Calculated properties

LiLuTe2(11-20) slab (P-3m1, #164), 8.4 Å film / PBEsol / EA 3.68 eV
LiCuIn4P2S4 (Pmn21, #31) / r²SCAN (remark: doubtful) / hole effective mass (harmonic mean over directions) 0.456 m0
In3Ga2AlSb6 (Pmm2, #25), sulfur-on-antimony substitution (S_Sb) (site 5 of 6), 1 in 12 / HSE06 / theoretical width of the largest electronic gap close to E_F 0.325 eV / theoretical HOMO-LUMO energy gap ΔE_HL 0.000 eV
CoZnSn (Ama2), (100) surface, 10.3 Å film / TM / average DOS within approximately ±0.2 eV of the Fermi level 0.663 states/eV per atom
V2In(110) slab (I4/mmm, #139), 4.5 Å film / PBEsol+DMFT / max. long-lived d moment (PM state) 0.410 Bohr magnetons / instantaneous d-shell moment (maximum over sites) 1.947 Bohr magnetons / mass enhancement m*/m 1.448
Ti4In3 (P63/m, #176) / PBEsol / bulk modulus B 106 GPa
Zn2Ga3Al6 (R-3m, #166), neutral aluminum-site vacancy (V_Al) (next to 9 Al and 3 Zn), 44-atom cell / r²SCAN / displacement d_max of the most displaced host atom 0.096 Å
Na2AgCl3 (C2/m, #12) / r²SCAN / bulk modulus B 34 GPa